DFT results

Ba2HfSnO6 in P4/mmm
functional: r²SCAN
mass density: 7.73 g cm⁻³
ΔE vs. competing phases: 15 meV/atom
E_coh per atom: 6.14 eV/atom

Mg10Zn11Al2Si21P44 in C2
functional: LAK
mass density: 2.77 g cm⁻³
ΔE vs. competing phases: 15 meV/atom